First-principles data

| Compound | Space group | Case | Theory | Remark | Result |
|---|---|---|---|---|---|
| the reaction Mo(C6H6)2* → Mo(cyclo[CCHCHCHCHCH])(C6H6)* + H* on Mo(321) precovered with 6.6 CO per nm² | - | 1.67 nm² cell | RPBE//rev-vdW-DF2 | it binds differently on the clean surface | ΔETS relative to the clean surface (gas-phase reference for both) 2.90 eV |
| hafnium zirconate | Pc, monoclinic | C_{O}-Sr_{Hf} associate, polar orthorhombic phase, Hf and Zr in alternate (001) planes, charge +1, spin 1/2, on the O site with 2 Hf and 2 Zr at a mean 2.19 Å, about C1 symmetry, nucleus: O with 1 Hf at 2.06 Å, 2 Zr at 2.11 to 2.26 Å and 1 Sr at 2.45 Å, 2.78 Å from the atom with the most spin | r2SCAN on HSE06 geometries | this charge is never the stable one; the sign means little, as η is near 1 | ¹⁷O quadrupole coupling constant 1.51 MHz |
| hydroxylated hexagonal La2O3(0001), with 10.0 OH per nm² | - | band of the O-H stretch of hydrogen-bonded OH bonded to Hf and two La (one mode per cell) at the reacting site after the step O-HfCl3* + H2O → O-HfCl2(OH)* + HCl (earlier: HfCl4 binds at O-H and loses Cl as HCl), 1.2 nm² cell | GGA-PBEsol | not checked against measurements; one of several forms of this termination; the product may have lower forms | IIR per cell (E ⊥ surface) 2.2 km/mol |
| amorphous indium-gallium oxide (1:2 In:Ga) | - | O atom (neighbours Ga at 1.84 Å (which has 4 O), Ga at 1.86 Å (4 O), Ga at 2.00 Å (5 O)), quenched structure 5, no defects, broadening of 1 eV, energy axis shifted so the ZnO peak matches experiment | r2SCAN with half a core hole | not checked against measurements; a learned potential made the glass | O K-edge absorption cross section at the 1st of 4 peaks 0.89 Mb; oxygen K-edge photoabsorption cross section at peak 2 of 4 0.99 Mb; O K-edge XAS peak height (absolute cross section, 3rd of 4 peaks) 0.95 Mb; oxygen K-edge X-ray absorption cross section at peak 4 of 4 0.55 Mb |
| elementary step NiCl2* → NiCl* + Cl* on NiAl(110) (Al/Ni termination, CH3CH(CH2)CH3 precoverage 3.2 nm⁻²) | - | slab area 0.94 × 10⁻¹⁴ cm² per cell | optB88-vdW//rev-vdW-DF2 | the same calculation in rev-vdW-DF2 missed its lab check on clean surfaces' barriers; it may split as it lands | energy barrier for the surface reaction from the adsorbed initial state 0.45 eV |
| a 4-atom Re cluster on bare β-Si3N4(0001) | - | lowest heaped or upright form | r2SCAN+rVV10 | the surface is metastable, as it has a lower form | minimum Re–Re distance within the cluster 2.36 Å; shortest bond length to surface N 1.97 Å; Bader net charge on the supported cluster (positive = electron-deficient) 1.13 e; sum of the Hirshfeld spin moments of the cluster atoms 1.9 μ_B; metal–support adhesion energy of the whole cluster, with the free cluster held in its adsorbed shape (positive if bound) 14.75 eV |
| La2Si2O7 in the amorphous state | - | reaction Si-O + HBr → Si-Br + H-O of one molecule with one Si-O bond, bare site, d(Si–O) = 1.7 Å at one site picked for a low product energy, attacked Si coordination 4 O, leaving O coordination 2 Si, ∠ to bond 140° | r2SCAN+rVV10 | a learned potential made the glass | net charge on the attacked Si by Bader partitioning 3.20 e; atoms-in-molecules (AIM) net charge of the leaving oxygen -1.65 e |
| NH3-assisted hydrolysis of the Si–N bond in the SiCN cluster model Si(CH2SiH3)(OH)2-NHSiH3 in aqueous solution | - | associative pathway, 3 additional explicit waters, etchant concentration 1 mol/L | ωB97M-V/C-PCM//B3LYP-D4 | this method missed its lab check; in ωB97M-V/SMD it lies below a neighboring minimum, so is no barrier from that side | Gibbs free energy of TS3 (Si-N bond cleavage) relative to the separated reactants at 25 °C 41.6 kJ/mol |